Calculated properties

formula, symmetry, method, remark, bulk modulus K [GPa], experiment
Ta4C2SbAs, P-6m2, DFT (PBEsol), -, 216, -
wurtzite indium phosphide, No. 186, DFT (r2SCAN), -, 68, InP (F-43m): bulk modulus 72.5 GPa
monoclinic Au2Cu8Si, No. 12, DFT (PBEsol), -, 169, -
Zr2CoNi3Ge3, Amm2, PET-OMat-S (machine-learned potential), -, 157, -
trigonal Na2TeF6, No. 149, SevenNet-l3i5 (machine-learned potential), -, 26, -
Zr4Pt2NiPd, Pm, DFT (PBEsol), -, 165, -
tetragonal SrRhZn, No. 129, DFT (PBEsol), -, 38, -
monoclinic MoCo4, No. 12, DFT (r2SCAN), doubtful: the result may have an error that comes from the set-up or the analysis, 168, -